ωB97X-D3(BJ) gives gaseous Ru(C2H4)(CO)4⁻ (doublet, anion of: tetracarbonyl(ethylene)ruthenium) a shortest Ru–C bond length (central atom to ligand) of 1.908 Å, a maximum Ru–C distance (central atom to ligand) of 2.188 Å, a minimum C-Ru-C angle of 87 degrees, a largest ∠C–Ru–C of 176 degrees, a smallest C-Ru-C2H4 angle of 84 degrees and a largest C-Ru-C2H4 angle of 126 degrees.
r2SCAN-D4//ωB97X-D3(BJ) predicts that the gas-phase dissociation Sn(OtBu)4 → Sn(OtBu)3 + OtBu (remark: not checked against measurements) has a bond dissociation energy (BDE) at 0 K of 3.05 eV.